DFT results

r²SCAN+rVV10 predicts that gallium at the iron position in cubic perovskite BaFeO$_{3}$ (substituted fraction x = 1/7) has a density of states within about 0.4 eV of the Fermi energy of 0.198 states/eV per atom, a spin polarisation in the vicinity of the Fermi level of 3.69 %, a total magnetic moment per cell of 23.02 Bohr magnetons and a highest spin magnetic moment among all atomic sites of 3.147 Bohr magnetons.
r²SCAN+rVV10 gives orthorhombic TaWSe$_{4}$ in Pmma, orthorhombic a formation energy from the elements of -0.76 eV per atom.
SevenNet-0 (machine-learned potential) predicts that a neutral Si vacancy (site 6 of 6) in SnGe3Si6 in Imm2 (30-atom cell, from the pure elements) (remark: doubtful: a label or description may not fit the structure that was computed) has a formation energy E$_{f}$ of 0.74 eV.
r²SCAN predicts that P substituting for Te in Sc6IrTe2 in P31m (1 in 12) has a unit-cell edge length a of 7.703 Å, a unit-cell edge length c of 3.852 Å, an average distance from the dopant site to its 9 nearest neighbors of 2.900 Å and a volume change per atom of -0.604 %.